Simulation summary

We ran DD-r2SCAN + one-dimensional multiphonon theory with HSE06 coupling on a nearest-neighbor P(Si)–Oᵢ pair in quartz (silicon(IV) oxide) (P3₂21, trigonal) (total magnetization (μB): 0 for q = +1, 1 for q = 0, metastable minimum for q = 0) (remark: a lower electronic state was found; one vibration describes it poorly; from an extrapolated curve; such values missed their lab check badly, and real capture can be far faster) and found that its direct multiphonon capture cross-section at 300 K (electron capture at charge +1) is 1.2e-14 cm².